DFT results

optB88-vdW//rev-vdW-DF2 predicts that RuO3* → RuO2* + O* on Al/Ru-terminated RuAl(110) (remark: this method puts whole depositions too far uphill) has a reaction energy (each species adsorbed separately) of -0.73 eV.
RPBE//r²SCAN+rVV10 gives the etch step (*Ge)Ge(OH)3 + H2O(g) → *GeH + Ge(OH)4(g) (H2O breaking the last Ge-Ge back bond; once the site has reacted with 2 H2O) on Ge(111):H (1 H per top Ge) (in-plane cell area of 1.25 nm²) (remark: not checked against measurements; may include the relief of strain in an etched pit) a reaction energy (from the separated reactants to the separated products) of -0.58 eV, a reaction energy (from the separated reactants to the adsorbed products, before desorption) of -0.31 eV and a desorption energy of the gaseous product of -0.26 eV.
r²SCAN+rVV10//rev-vdW-DF2 predicts that CH3CHCH2* → CH2CHCH2* + H* on Pt(111) (remark: not checked against measurements) has a reaction energy (each species adsorbed separately) of -0.29 eV.
RPBE//rev-vdW-DF2 gives CH3CH2I(ads) → CH2CH2I(ads) + H(ads) on Ru(0001) at a CH2CHCHCH2 precoverage of 2.0 nm⁻² (A = 1.02 nm²) (remark: not checked against measurements; an adsorbed state may be short-lived) a reaction energy (each species adsorbed separately) of 0.46 eV.
optB88-vdW//rev-vdW-DF2 gives CH3C(CH2)CH3(ads) → CH3C(CH2)CH2(ads) + H(ads) on Al/Cu-terminated η2-CuAl(001) in the b < c < a axis setting (remark: not checked against measurements) a reaction energy (each species adsorbed separately) of -0.06 eV.
rev-vdW-DF2 on r²SCAN+rVV10 geometries gives the reaction Se-Se + H2 → Se-H + H-Se of one molecule with one Se-Se bond in a-As2Se3 (at one 2.37 Å bond picked for a low product, with the attacked Se bonded to 1 Se and 1 As, and the leaving Se to 1 Se and 1 As at an angle of 97° to the bond) (remark: the same calculation in r2SCAN+rVV10 missed its lab check on reaction energies; a learned potential made the glass) a reaction energy (from the free gas and the empty glass, negative if favourable) of 0.11 eV.
r²SCAN+rVV10//rev-vdW-DF2 predicts that the reaction TiF4* + SiI3* → TiF3* + SiFI3* on Si/Ti-terminated Ti5Si3(0001) (remark: this method puts whole depositions too far uphill; run without spin, with rev-vdW-DF2's change with spin added; the program warned about an electronic state) has a reaction energy (each species adsorbed separately) of 2.00 eV.
rev-vdW-DF2 gives the surface reaction H2(ad) → 2 H(ad) on Rh(211) with coadsorbed CH2CHCH2 (2.8 nm⁻²) (A = 1.07 nm²) (remark: not checked against measurements; an adsorbed state may be short-lived; it may split as it lands) a reaction energy (each species adsorbed separately) of -0.55 eV.
RPBE//rev-vdW-DF2 predicts that the reaction Al(C2H5)2(dmap)* → Al(C2H5)(dmap)* + C2H5* on Al-terminated NiAl(100) (dmap: 1-dimethylamino-2-propoxide) (remark: this method puts whole depositions too far uphill) has a reaction energy (each species adsorbed separately) of -0.97 eV.
RPBE//rev-vdW-DF2 gives the reaction TiCp2* → Ti(Cp)* + (Cp)* on Si-terminated C49-TiSi2(021) (axes a < c < b) (remark: this method puts whole depositions too far uphill; the surface itself rearranges) a reaction energy (each species adsorbed separately) of -0.67 eV.
r²SCAN+rVV10 gives the reaction O-H* + O-SiH3* → (O)2SiH2* + H2 (later ligand exchange; following O-H* + SiH3(NiPr2) → O-SiH3* + HNiPr2; the grafted Si is bonded to one O of the surface) on SiO2(101) (α-cristobalite, 4.9 single silanols/nm²) (simulation cell of area 1.63 nm²) (remark: not checked against measurements) a reaction energy (to the separated products) of -0.65 eV, a reaction energy (to the adsorbed products, before desorption) of -0.70 eV and a desorption energy of the gaseous product of 0.05 eV.
r²SCAN+rVV10//rev-vdW-DF2 gives the reaction iPr-dad* → CH3CH(CH3)NCHCHNC(CH3)CH3* + H* on Ni/Si-terminated NiSi(010) (axes b < a < c) (iPr-dad: 1,4-diisopropyl-1,4-diazabutadiene) (remark: not checked against measurements) a reaction energy (each species adsorbed separately) of -0.34 eV.
RPBE//rev-vdW-DF2 gives the reaction HCOOH* → COOH* + H* on Mo(110) precovered with 4.5 N(CH3)2 per nm² (1.12 nm² cell) (remark: not checked against measurements; the layer rearranges into a higher form than its reference, and a lower one may exist) a reaction energy (each species adsorbed separately) of -0.59 eV.
RPBE//rev-vdW-DF2 predicts that the reaction WCl6* → WCl5* + Cl* on Si-terminated tetragonal WSi2(112) precovered with 4.8 CH3 per nm² (A = 1.24 nm²) (remark: this method puts whole depositions too far uphill; includes a transfer of charge that depends on the cell, and is probably overstated; an adsorbed state may be short-lived) has a reaction energy (each species adsorbed separately) of 0.24 eV.
rev-vdW-DF2 gives the reaction CH3C(O)2CHC(C)O* → CH3C(O)2CHCO* + C* on Ir(100) (remark: not checked against measurements) a reaction energy (each species adsorbed separately) of -0.73 eV.
r²SCAN+rVV10 gives the etch step Cl(g) → Cl (on its neighbour Si), with the surface's Si-Si parted (the first reaction of Cl• near the Si-Si dimer bond of (*O)(*Si)(*SiCl)SiCl; O inserted in one of its back bonds) on (2×1) Si(100) with Cl on every dimer atom, one each (cell area 1.18 nm²) (remark: not checked against measurements; without the halogen atom's spin-orbit coupling) a reaction energy (from the separated reactants to the product) of -1.51 eV.